Computed values

We ran ωB97M-V/C-PCM//B3LYP-D4 on Ga–O scission by H3PO4(aq) in a cluster model of In, Ga, Zn or Sn oxide such as IGZO or ITO (Ga(OH)2(H2O)–OSn(OH)3) (3 additional explicit water molecules, 1 M etchant, pathway in which the metal first binds the incoming group) (remark: this method missed its lab check; no saddle was found, so a constrained structure stands in for it; includes the metal's uptake of water; the metal may hold too few waters; forms with a further bridge, which can be much lower, were left out) and found that its Gibbs energy of the second transition state relative to the separated reactants (Ga-O breaks, 25 °C) is -56.7 kJ/mol.